First-principles data

| formula | symmetry | system | method | result |
|---|---|---|---|---|
| MgHfAs2 | R-3m | (10-14) surface | r²SCAN | work function φ 4.44 eV |
| UCo2B2 | I4/mmm | dilute Cu solute | PBEsol | enthalpy of solution of Cu 1.11 eV; dissolution energy of copper at saturation 1.11 eV; misfit volume of Cu 0.9 Å^3; ΔH_sol(saturation) − ΔH_sol(elemental reference) 0.00 eV |
| Sc2SeS | R-3m | - | r²SCAN | ρ 4.39 g/cm^3; energy above the convex hull of competing phases 41 meV per atom; cohesive energy 5.36 eV/atom; N(EF) 0.48 per eV per atom |
| In8Bi | P-31m | - | r2SCAN+rVV10 | atomic volume 26.6 Å³/atom |
| Pd3Zn | Pm-3m | - | r²SCAN | heat of formation -0.32 eV/atom |
| AuSbF6 | P-1 | - | r2SCAN+rVV10 | ρ 6.03 g/cm^3; energy above the convex hull of competing phases 60 meV per atom; cohesive energy 3.47 eV/atom |
| LiHfSnP3 | P-3m1 | - | r2SCAN+rVV10 | net spin moment 0.00 μ_B/atom |
| LiVO2(OH)2 | C2 | - | the RPA on parting layers (on PBEsol's orbitals, with r2SCAN+rVV10's spacing and relaxation) | RPA interlayer binding energy 26.4 meV/Å^2 |